DFT results

| crystal | case | method | remark | highest occupied level of the slab relative to the vacuum level before reaction [eV] | LUMO level of the slab before the etch step (E_vac = 0) [eV] | E_HOMO − E_vac of the slab (after the step, any gaseous product desorbed) [eV] | E_LUMO − E_vac of the slab (after the step, any gaseous product desorbed) [eV] |
|---|---|---|---|---|---|---|---|
| (100) silicon with a 2×1 dimer reconstruction and every dimer atom singly F-terminated | etch step (*Ge)2(*GeF)SiF + F2(g) → (*Ge)(*GeF)SiF2 + *GeF (F2 breaking the Si-Ge back bond; Ge in place of three of the site's Si neighbours), cell area 1.18 nm² | r2SCAN+rVV10 | its k-points omit Γ, so the gap may be too wide | -6.84 | -5.39 | -7.05 | -5.43 |